CuAu-ordered GaP₀.₅As₀.₅ was studied in PET-OMat-S (machine-learned potential), where its volume equals 22.3 Å³ per atom.
Within PBEsol, Ir₇Ni₃ (C2/m) is found to have a minimum distance from Ir to its nearest neighbors of 2.589 angstrom and a longest Ir–neighbour distance in the first coordination sphere of 2.680 angstrom.
Fe3PtNi2 (Pmma) was studied in rSCAN, where its mean density of states in a window of roughly ±0.4 eV centred on EF equals 0.589 states/eV per atom, its spin polarization near EF equals -53.45 % and its max. atomic spin moment ms equals 3.056 Bohr magnetons.
Within r2SCAN, Cd₂MgO₄Sn (Imm2) (at 5 GPa) is found to have a mean density of states in a window of roughly ±0.2 eV centred on EF of 0.049 states/eV per atom.
Within r2SCANh, As₃Ga₈P₄Sb (P3m1) is found to have a calculated minimum direct band gap of 0.576 eV.
Within HSE06, MgPb₃S₆Sn₂ (C2/m) is found to have a volume of 24.7 Å³ per atom.
CrIr4 (I4/m) was studied in PBEsol, where its enthalpy of formation equals -0.12 eV per atom.
Re₂S₂Se₂Te₂W (P3m1) was studied in rVV10, where its mean density of states in a window of roughly ±0.4 eV centred on EF equals 0.568 states/eV per atom.
Within PBEsol, Mn₂Mo₃Ni₃Pt₂ (P4/mmm) is found to have a unit cell dimension a of 2.677 angstrom, a c-axis length of 18.44 angstrom, a volumetric mass density of 12.11 g/cm³, an average nearest-neighbor distance of 2.588 angstrom, a minimum distance from Mo to its nearest neighbors of 2.611 angstrom and a longest Mo–neighbour distance in the first coordination sphere of 2.765 angstrom.
AlPt₂ (Pnma) (+2.4% biaxial strain in the (010) plane) was studied in PET-MAD-S 1.6 (machine-learned potential), where its volume equals 15.0 Å³ per atom.
CoGa₄RuSc₃ (P6̄) was studied in MS0, where its mean density of states in a window of roughly ±0.2 eV centred on EF equals 0.543 states/eV per atom.
Cs₂La₂SSe₃ (P3m1) was studied in r2SCAN, where its mh* (harmonic average over directions) equals 0.930 m0, its Voigt–Reuss–Hill shear modulus equals 19.27 GPa, its Hill Young's modulus EH equals 48.74 GPa, its elastic tensor component C11 equals 61.91 GPa and its elastic tensor component C12 equals 22.88 GPa.